We ran DFT-r2SCAN on TiSi2 [P6222] (C40 structure, in shear on (0001) along [-12-10], other stresses relaxed) (remark: past the first instability in r2SCAN) and found that its relative change in shear-plane spacing at 27% shear strain is -0.3 %, its relative change in shear-plane spacing at 28% shear strain is -0.2 %, its relative change in shear-plane spacing at 28.9% shear strain is -0.1 %, its relative change in shear-plane spacing at 29.8% shear strain is 0.1 % and its relative change in shear-plane spacing at 31.5% shear strain is 0.5 %.